When the etch step (*Si)GeH3 → *SiH + GeH2(g) (GeH2 leaving; once the site has reacted with 2 H2) on Si0.5Ge0.5(100)-(2×1), with one H on each dimer atom (at the Ge that starts bonded to H at 1.53, H at 1.53, H at 1.54 and Si at 2.40 Å, whose 1.53 Å bond breaks, whose 2.40 Å bond breaks, 1.22 nm² cell) is calculated with rev-vdW-DF2//r²SCAN+rVV10 (remark: r2SCAN+rVV10 missed its lab check on barriers; a lower path may exist; one random arrangement of the alloy; the products lie above the transition state; the saddle covers only part of the step), the activation barrier is 1.27 eV and the overall barrier (largest rise from any state to a later one, desorption included) is 1.78 eV.

When the etch step (*Si)3Si(OH) + H2O(g) + H2O(g) → (*Si)2Si(OH)2 + *SiH + H2O(g) (H2O breaking the Si-Si back bond, with a second H2O as the proton's relay) on OH-Si(111) (every atop Si site bearing one OH) (simulation box with 1.15 nm² in-plane area) is calculated with HSE06-D3(BJ)//r²SCAN+rVV10 (remark: r2SCAN+rVV10 missed its lab check on barriers; a barrierless path may exist; a higher saddle may lie on the way; the saddle covers only a later part of the step; the saddle covers only part of the step), the reverse barrier (from the adsorbed products) is 1.93 eV.

When the dissociation of adsorbed AlH(CH3)2 into adsorbed Al(CH3)2 and H on CH3-precovered Al/Rh-terminated RhAl(110) (7.9 CH3/nm²) (slab area 1.01 × 10⁻¹⁴ cm² per cell) is calculated with rev-vdW-DF2 (remark: this method puts whole depositions too far uphill), the reaction energy (each species adsorbed separately) is -0.32 eV.

When gaseous Fe(CO)4(NMe3) (name: tetracarbonyl(trimethylamine)iron) is calculated with ωB97X-D3(BJ), the shortest Fe-C distance (center to ligand) is 1.783 Å, the longest Fe-C distance (center to ligand) is 1.803 Å, the Fe-N distance is 2.133 Å, the smallest C-Fe-C angle is 90 degrees, the largest C-Fe-C angle is 120 degrees and the smallest C-Fe-N angle is 90 degrees.

When the S_O–Na_Zn pair in wurtzite ZnO in P6_3mc, No. 186 (charge 0, spin 1/2, about C3v symmetry, nucleus: Na with 4 O at 2.13 to 2.54 Å and 1 S at 2.60 Å, part of the defect, 2.6 Å from the atom with the most spin) is calculated with DD-PBE0 on HSE06 geometries (remark: this charge is never the stable one; the isotropic part lacks core polarization), the isotropic ²³Na hyperfine coupling a is -10.4 MHz and the axial ²³Na hyperfine coupling b (A∥ = a + 2b) is 4.70 MHz.

We ran HSE06 on r²SCAN+rVV10 geometries on tetragonal Hf0.5Zr0.5O2 in P42/nmc with non-compensating O vacancies at 3.12% of the O sites (film constrained in plane to the (111) net of the polar phase, biaxially strained by +2%, own lowest-energy orientation, alloy modeled by one Hf16Zr16O62 SQS) (remark: not checked against measurements; the tetragonal cell is distorted, and is tetragonal only on average) and found that its highest filled level relative to the polar Pca21 film's (aligned at the anions) is 0.39 eV and its lowest empty level relative to the polar Pca21 film's (aligned at the anions) is 0.05 eV.

We ran r²SCAN+rVV10 on the antipolar Pbca phase of ZrO2 with Ga substituted on 6.25% of the cation sites and 1.56% of the O sites vacant for charge compensation (film constrained in plane to the (001) net of the polar phase, biaxially strained by +2%, own lowest-energy orientation, alloy modeled by one Zr30Ga2O63 SQS) and found that its volume per cation site is 34.15 Å³ and its mean in-plane stress (positive if tensile) is 7.1 GPa.

When the point defect Ag_As in As2Se3 in C2/m, No. 12 (Wyckoff position 4i, 6-fold coordinated by Se at 2.68 Å on average, chemical potentials chosen to minimize the formation energy, μ_Ag = -0.26 eV and μ_As = -0.31 eV referenced to the elements) is calculated with r²SCAN+rVV10 with HSE06 band edges (remark: not checked against measurements), the formation energy with Fermi level at valence band top (charge 0) is 1.02 eV, the formation energy with Fermi level at valence band top (charge -1) is 1.26 eV, the formation energy with Fermi level at valence band top (charge -2) is 1.54 eV, the formation energy with Fermi level at valence band top (charge -4) is 3.40 eV and the formation energy with Fermi level in mid gap is 0.48 eV.

When a C atom (bonded to 3 H and C; C-C 1.53 Å) of intact adsorbed Ru(EtCp)2 on amorphous HfO2 bearing 6.7 fluorine atoms per square nanometer (at a coverage of 0.84/nm²) is calculated with HSE06 ΔSCF on r²SCAN+rVV10 geometries (remark: its lab check passed, but had no case like this; one small patch, and a learned potential made the glass; the surface is metastable, as it has a lower form), the core-level C 1s binding energy (from the vacuum level of the adsorbate-free surface, calibrated to one measured line) is 290.31 eV.

We ran DFT-r2SCAN on Si substituting for Cu at the metastable form of the coincidence interface of Al-terminated θ-CuAl2(001) with N-terminated WC-type TaN(0001) (substituting on the most compressed Cu site, one solute atom per 1.08 nm², matched at 3:15 surface cells, rotated by 15°, TaN strained by 0.1% and -3.7%) (remark: not checked against measurements; an idealized interface, with no sites tried inside the TaN; the clean interface may be only metastable; a lower structure may exist) and found that its segregation energy from a substitutional site in bulk CuAl2 (negative if bound) is -0.09 eV.

We ran PBEsol on r²SCAN geometries on an O vacancy (4.1 Å into the orthorhombic Hf0.5Zr0.5O2 from the electrode's outer plane that the polarization points towards; nearest its centre are Zr at 2.0 Å, Zr at 2.0 Å and Hf at 2.2 Å) in a stack of orthorhombic Hf0.5Zr0.5O2 between W(001) electrodes (remark: atoms' shifts narrowly missed their lab check; one small model of the interface) and found that its initial-state Zr 3d binding-energy shift caused by the defect (one atom 2.0 Å from the defect's centre, the lower in value of 2 sorts there) is -0.24 eV, its initial-state Zr 3d binding-energy shift caused by the defect (one atom 2.0 Å from the defect's centre, the higher in value of 2 sorts there) is 0.07 eV, its initial-state Hf 4f binding-energy shift caused by the defect (one atom 2.2 Å from the defect's centre) is -0.21 eV, its initial-state O 1s binding-energy shift caused by the defect (one atom 2.4 Å from the defect's centre) is 0.19 eV, its initial-state O 1s binding-energy shift caused by the defect (one atom 2.6 Å from the defect's centre) is 0.14 eV and its initial-state O 1s binding-energy shift caused by the defect (mean over 2 atoms 2.7 Å from the defect's centre) is 0.12 eV.

When the band of the antisymmetric Si-C stretch of CH3 bonded to Si (mixed with the rock of CH3 bonded to Si; one mode per cell) at the reacting site after the step O-H* + SiMe3(NMe2) → O-SiMe3* + HNMe2 on hydroxylated monoclinic ZrO2(001), with 7.5 bridging OH per nm² (1.1 nm² cell) is calculated with rev-vdW-DF2 (remark: not checked against measurements; the product may have lower forms), the infrared intensity (per cell, field normal to the surface) is 0.6 km/mol.

When a Ga atom (bonded to 4 O at 1.84 to 1.89 Å) in amorphous Ga-Zn-O with Ga:Zn = 1:2 (sample 4, generated by quenching, no defect introduced) is calculated with r²SCAN with semicore states (remark: such values missed their lab check; a learned potential made the glass; the sign means little, as η is near 1), the quadrupole coupling C_Q of ⁷¹Ga is -13.6 MHz.

We ran r²SCAN with a full core hole on an O atom (neighbours In at 2.11 Å (which has 5 O), In at 2.13 Å (6 O), In at 2.30 Å (5 O), In at 2.38 Å (6 O); 1.7 Å from the defect) at an O vacancy (charge +2; the missing O was bonded to 3 In; nearest metals In at 2.0 Å, In at 2.3 Å, In at 2.7 Å, In at 3.2 Å and In at 3.3 Å) in amorphous In-Zn oxide (In:Zn = 5:1) (1 eV broadening, energy scale calibrated to ZnO's measured peak) (remark: such values missed their lab check; a learned potential made the glass) and found that its onset of the O K-edge absorption (where the cross-section reaches 0.25 Mb) is 531.42 eV, its centroid of the O K-edge absorption (over 528 to 548 eV) is 538.02 eV, its peak energy of the O K-edge absorption (1st of 4 peaks) is 533.0 eV, its peak energy of the O K-edge absorption (2nd of 4 peaks) is 537.7 eV, its peak energy of the O K-edge absorption (3rd of 4 peaks) is 540.4 eV and its peak energy of the O K-edge absorption (4th of 4 peaks) is 545.6 eV.

We ran LAK on r²SCAN geometries on an O atom (bonded to 1 In, 1 Ga and 2 Zn; 3.26 Å from the defect) at an O vacancy (charge 0; the missing O was bonded to 3 Ga; nearest metals Ga at 1.2 Å, Ga at 1.7 Å, Ga at 3.0 Å, Zn at 3.1 Å and Ga at 3.5 Å) in amorphous In-Ga-Zn-O (In:Ga:Zn = 1:4:1) (remark: such values missed their lab check; a learned potential made the glass) and found that its quadrupole coupling C_Q of ¹⁷O is 3.79 MHz.

When the point defect I_S in 1T-HfS2 in P-3m1, No. 164 is calculated with DFT-HSE06, the distance from the I atom to its nearest neighbour, Hf (charge +1) is 2.94 Å, the displacement of the I atom from the lattice site (charge +1) is 0.35 Å, the distance from the I atom to its nearest neighbour, Hf (charge 0) is 2.93 Å and the displacement of the I atom from the lattice site (charge 0) is 0.33 Å.

We ran r²SCAN+rVV10 on a surface O atom (bonded to 2 Al, and to Al of the adsorbate; level with the adsorbate-free surface's top heavy atom; one of 2 alike) beside the adsorbed product of the step (O)2AlCl* + H2O → (O)2Al(OH)* + HCl (earlier: AlCl3 monomer binds at O-H and loses Cl as HCl, then the grafted group loses Cl as HCl to another O-H) on hydroxylated α-Al2O3(0001) (15.3 bridging OH/nm²) (at a coverage of 0.73/nm²) (remark: the product may have lower forms) and found that its shortest bond length O-Al is 1.79 Å, its longest bond length O-Al is 1.88 Å and its bond length O-Al (to the adsorbate) is 1.73 Å.

When the H-S pair (interstitial H and S on Mo's site) in Mo in Im-3m (108-site supercell, 3.76 Å apart, sharing 1 host neighbour, H beside 4 Mo) is calculated with DFT-r2SCAN (remark: not checked against measurements), the binding energy (positive if they attract) is 0.073 eV.

When the reaction Al(N(CH3)2)(EtCp)* → Al(EtCp)* + N(CH3)2* on Al/Ru-terminated RuAl(110) is calculated with r²SCAN+rVV10//rev-vdW-DF2 (remark: this method puts whole depositions too far uphill; an adsorbate's ring lies on the surface, and has nearly left its metal; the slab's lower magnetic state isn't used), the reaction energy (each species adsorbed separately) is 0.35 eV.

We ran r²SCAN on r²SCAN+rVV10 geometries on intact adsorbed MeSO3H on trimethylsilylated α-cristobalite SiO2(101) (2.4 OSiMe3/nm², 2.4 OH/nm²) (at a coverage of 0.61/nm²) (remark: one of several forms of this termination) and found that its shift of the vacuum level by the adsorbate (relative to the adsorbate-free surface) is 0.08 eV.

When the aqueous conversion of [Zr(C7H5O3)(OH)3(H2O)2] (distorted octahedral, singlet, ligand bound by 1 carboxyl O, protonated at phenolic O) to [Zr(C7H5O3)(OH)3(H2O)] (octahedral, singlet, ligand bound by 1 carboxyl O and 1 phenolic O, protonated at carboxyl O) (balanced by liquid water; ligand, in any protonation state: salicylate) is calculated with LC-ωPBE-D3(BJ)/SMD//B3LYP-D4 with no outer waters (remark: not checked against measurements), the standard Gibbs energy change at 25 °C is 5.6 kJ/mol.

When the gas-phase abstraction Ta((CH3)3CN)(N(CH3)2)3 + CH3 → Ta(CH3C(CH2)(CH3)N)(N(CH3)2)3 + CH4 is calculated with ωB97M-V//ωB97X-D3(BJ) (remark: this method missed its lab check on transition metals' reaction enthalpies), the reaction enthalpy at 298 K is -8.3 kJ/mol, the Gibbs energy of reaction at 100 °C and 1 bar is -12.5 kJ/mol, the Gibbs energy of reaction at 200 °C and 1 bar is -13.5 kJ/mol, the Gibbs energy of reaction at 300 °C and 1 bar is -14.5 kJ/mol and the Gibbs energy of reaction at 400 °C and 1 bar is -15.5 kJ/mol.

We ran DFT-HSE06 on a Si dangling bond (backed by two Si and one O) with added O near the interface of HfO2/SiO2 on Si(001) (0.6 Å into the Si from interface 1, the upper (001) face of Si against SiO2) (remark: one site in one model; the passivant also bonds to other atoms; the defect moves or rebonds away from this site) and found that its net spin moment (charge state +1) is 0.00 μB, its length of the O atom's shortest bond, to Si (charge state +1) is 1.608 Å and its intrinsic atomic orbital (IAO) charge of the O atom (charge state +1) is -0.88 e.

When gaseous FeH2 (name: iron dihydride) is calculated with binary-encounter-Bethe (BEB) theory on Hartree-Fock orbitals with an ωB97M-V threshold (remark: not checked against measurements), the electron-impact ionization rate coefficient (Maxwellian electrons, kT = 2 eV) is 1.9e-16 m³/s.